Calculated properties

the product complex of the gas-phase abstraction Ir(acac)3 + OH → Ir(CH3C(O)CHC(CH2)O)(acac)2 + H2O (doublet; acac: acetylacetonate) was studied in PBE0-D3(BJ)//ωB97X-D3(BJ) (remark: not checked against measurements), where its relative enthalpy at 298 K (vs. separated reactants) equals -129.9 kJ/mol.